dehydrated a-SiO$_2$ (1.4 free OH nm⁻², strained and exposed Si), reaction [C6H6N]* + Ru(tmm)(CO)3 → [C6H6N]Ru(tmm)(CO)2* + CO (Ru(tmm)(CO)3 = tricarbonyl(trimethylenemethane)ruthenium) at a full inhibitor layer of aniline (bound by aniline → C6H6N* + H*; 1.4 per nm²), lateral cell area 1.45 nm², under 10 Pa of gas by transition-state theory on optB88-vdW//r2SCAN+rVV10 (remark: not checked against measurements; an unconfirmed saddle; one patch of a glass that a learned potential made; the slab has a lower form; with estimated vibrations) -> lg(k/s⁻¹) for the reaction starting from the adsorbed state, 250 °C -4.4
the aqueous cleavage of the B-O bond of B(OH)2-OB(OH)2 (a cluster model of B2O3) by H3PO4, 3 further explicit waters, etchant at 1 mol/L, associative path by LC-ωPBE-D3(BJ)/SMD//B3LYP-D4 (remark: this method missed its lab check) -> free energy of the pre-reaction complex with respect to the isolated reactants at 25 °C 28.1 kJ/mol, Gibbs energy of activation Δ‡G for TS1 measured from the isolated reactants (formation of the B-O bond, 25 °C) 44.4 kJ/mol, ΔG of the first intermediate (adduct) vs. separated reactants at 25 °C 38.1 kJ/mol, G(INT2, adduct) − G(separated reactants) at 25 °C 44.6 kJ/mol, ΔG‡ for B-O bond cleavage via TS3 measured from the separated reactants at 25 °C 49.2 kJ/mol, Gibbs free energy of the product complex relative to the separated reactants at 25 °C 18.9 kJ/mol
reaction Ni(tmeda)Cl2* → Ni(CH3N(CH2)CH2CH2N(CH3)CH3)Cl2* + H* on Al/Ni-terminated NiAl(110) precovered with 6.1 Cl per nm², 1.64 nm² cell, tmeda: tetramethylethylenediamine by rev-vdW-DF2 (remark: the search may have missed a lower arrangement of the layer; the barrier may be too low, as DFT didn't follow the whole path) -> C–H distance in the transition state, breaking bond 1.54 Å, ν‡ (magnitude of the imaginary frequency, fixed slab) 900 1/cm, transition-state net Bader charge of the adsorbate -0.57 e, change in forward activation energy on including zero-point energy -0.20 eV
InGaZnO$_4$ (indium gallium zinc oxide) (space group P2/m, No. 10), N–vacancy complex (N$_{O}$–V$_{O}$), no cation disorder, lowest-energy defect geometry at each charge by hybrid DFT (HSE06) (remark: its two charges lie on unlike sites or axes; a charge isn't stable at this strain; not checked against measurements) -> thermodynamic transition level ε(+1/-1) relative to the valence band maximum under +2% biaxial strain in the (001) plane 2.989 eV
chlorine-passivated silicon (110) surface, reaction AsH3(g) + Cl* → AsH2* + HCl(g) (exchange with a surface group; the two bonds swap partners) at a surface Si atom, 1.25 nm² supercell by RPBE//r2SCAN+rVV10 (remark: not checked against measurements; includes the strain of a crowded layer) -> adsorption energy E$_{ads}$ of the reactant (negative = exothermic) 0.12 eV, energy of reaction ΔE$_r$ (reactants and products both separated) 0.59 eV
the reaction BH3* → BH2* + H* on Ru(0001) precovered with 5.9 Cl per nm², 1.02 nm² cell by optB88-vdW//rev-vdW-DF2 (remark: the same calculation in rev-vdW-DF2 missed its lab check on clean surfaces' barriers) -> forward barrier E$_a$,fwd, referenced to the adsorbed reactant 0.23 eV, activation barrier for the back reaction starting from separately adsorbed products 0.45 eV, change in transition-state energy from the clean surface, with both energies relative to the gas 0.61 eV
amorphous Al$_2$O$_3$ surface with an OH density of 7.2 nm⁻², reaction O-H* + Hf(NMe2)4 → O-Hf(NMe2)3* + HNMe2 (Hf(NMe2)4 = tetrakis(dimethylamido)hafnium) at a full inhibitor layer of (dimethylamino)trimethylsilane (bound by SiMe3(NMe2) + H* → SiC3H9* + C2H7N; 2.7 per nm²), lateral cell area 1.11 nm², under 10 Pa of gas by transition-state theory on HSE06-D3(BJ)//r2SCAN+rVV10 (remark: not checked against measurements; one patch of a glass that a learned potential made; the slab has a lower form; with estimated vibrations) -> lg(r$_{net}$ / s⁻¹) per site, competing pathways excluded, T = 150 °C -21.4, lg(r$_{net}$ / s⁻¹) per site, competing pathways excluded, T = 250 °C -18.4, lg(r$_{net}$ / s⁻¹) per site, competing pathways excluded, T = 350 °C -16.3
amorphous SiO$_2$ on an amorphous InGaZnO$_4$ substrate, In atom (bonded to 6 O at 2.09 to 2.31 Å; 2.2 Å into the amorphous InGaZnO4 from the interface) in a stack by HSE06 ΔSCF (remark: atoms' shifts narrowly missed their lab check; one small model of the interface) -> In 3d core-level shift with respect to the mean binding energy in the a-InGaZnO$_4$ interior 0.44 eV
tetragonal (P42/nmc) ZrO2 with Ge on 18.8% of the cation sites, stress-free, one quasi-random Zr26Ge6O64 cell by r2SCAN+rVV10 (remark: this method missed its lab check; the monoclinic phase is strongly distorted) -> ΔE relative to the monoclinic phase -23.4 meV per formula unit
near-interface Si dangling bond with two O and one Si back-bonds at SiO$_2$ on Si(110), 1.4 Å into the amorphous SiO2 from interface 1, total charge 0, reaction: Si-H → bare Si + H on a nearby anion by hybrid DFT (HSE06) (remark: one path at one site in one model; this method missed its lab check) -> forward activation energy 3.44 eV, energy of the transition state relative to the final state 0.93 eV, energy of reaction (final minus initial state) 2.51 eV
polar orthorhombic Pca2₁ ZrO$_2$ with an O vacancy at the 180° domain wall on (100), with the tetragonal pattern reversed and the polar layers in register, charge +2, defect at (0.25, 0.25, 0.25) of the non-polar parent's cell, 4-fold O site, one defect per 51 Å² of wall by LDA on r2SCAN+rVV10 geometries (remark: not checked against measurements; uncorrected for its images' field, which can attract the wall) -> abs(ΔE) between the two domains 0.013 eV
gas-phase reaction Ag(hfac) → Ag + hfac, hfac: hexafluoroacetylacetonato by a collision-limit estimate on r2SCAN-D4//PBE0-D3(BJ) (remark: not checked against measurements) -> maximum possible log10 k∞ at 200 °C, k∞ in s⁻¹ -13.3, maximum possible log10 k∞ at 300 °C, k∞ in s⁻¹ -8.0, maximum possible log10 k∞ at 400 °C, k∞ in s⁻¹ -4.2
amorphous In-Ga-Zn oxide (In:Ga:Zn = 1:3:6), Ga atom (neighbours O at 1.82, 1.83, 1.84 and 1.86 Å; nearest metal Zn at 2.91 Å; 2.6 Å from the defect) at interstitial H (charge 0; as H on metal; nearest metals Zn at 1.7 Å, In at 2.3 Å, Zn at 2.5 Å, Ga at 2.6 Å and Ga at 3.2 Å) by HSE06 on r2SCAN geometries (remark: a learned potential made the glass; the structure isn't a minimum in HSE06; this form is never the stable one in HSE06) -> atomic s spin population ρ$_s$ in the PAW sphere -0.001 electrons, p-projected spin density integrated over the atomic PAW sphere -0.002 electrons, d component of the site-projected spin magnetisation (PAW sphere) 0.000 electrons
adsorbed F atom on the bare (110) surface of tungsten, adsorbate density 0.88 nm^-2 by r2SCAN+rVV10 -> energy cost of deforming the surface to its adsorbed geometry 0.12 eV, adsorbate-surface interaction energy E$_{int}$ at the adsorbed geometry -5.11 eV, nonlocal correlation contribution to the adsorption energy (dispersion) -0.09 eV, adsorption-induced change in zero-point energy 0.04 eV, harmonic wavenumber of the highest-frequency adsorbate mode 417 1/cm
step in which adsorbed CH$_3$CNCH and adsorbed O react to give adsorbed CH$_2$CNCH and adsorbed OH on Ir(111) by harmonic transition-state theory on rev-vdW-DF2 (remark: this method missed its lab check on barriers) -> log10 of the forward reaction rate per site in s⁻¹ at unit coverages and 200 °C 2.0, log10 of the forward reaction rate per site in s⁻¹ at unit coverages and 300 °C 3.9, log10 of the forward reaction rate per site in s⁻¹ at unit coverages and 400 °C 5.2, lg(k$_{rev}$/s⁻¹) at 300 °C, site-normalised, unit coverages 5.8
gas-phase ion-pair formation e⁻ + Si(OH)(OEt)3 → Si(OH)(OEt)2⁺ + OEt⁻ + e⁻ by B2GP-PLYP-D3(BJ)//ωB97X-D3(BJ) (remark: not checked against measurements) -> 0 K thermochemical threshold energy 9.68 eV